Q: What does rev-vdW-DF2 give for SiCl adsorbed on Rh(111) precovered with 7.9 CO per nm² (1.01 nm² cell) (remark: this method missed its lab check on clean surfaces)?
A: The formation energy (gas-phase references: SiH4, HCl, H2) is -2.41 eV and the adsorption energy difference from the bare surface (positive if weaker) is 0.46 eV.